CoFeTi₂O₆ in No. 146
functional: rSCAN
remark: doubtful: it includes the strain energy of another functional's geometry
energy of mixing from TiFeO3 and TiCoO3 in the R-3 structure: 0.144 meV/atom